Simulation summary

Compound	Space group	System	Theory	r²SCAN+U bandgap Eg (U from r²SCAN linear response, no V) [eV]
CsCoO2	I-42d, No. 122	element: Co	r²SCAN+U (U by linear response)	2.89
Rb2NiPdF6	P4/mmm	element: Pd	r²SCAN+U (U by linear response)	4.76
K3FeBrF5	P4/m, No. 83	element: Fe	r²SCAN+U (U by linear response)	3.17